1. In2SnSe in I-42d, tetragonal: r2SCAN+rVV10 (remark: the crystal is unstable) energy given off on taking up O2 6.65 eV per molecule
2. rocksaline MgMoN2: r2SCAN energy given off on taking up O2 5.98 eV per molecule, mass that the first step takes up as O2 10.8 %
3. Cu3PSe4 in Pmn21: r2SCAN energy given off on taking up O2 5.59 eV per molecule, mass that the first step takes up as O2 7.4 %
4. sulvanite Cu3NbTe4 in P-43m, cubic: r2SCAN+rVV10 energy given off on taking up O2 6.44 eV per molecule, mass that the first step takes up as O2 5.0 %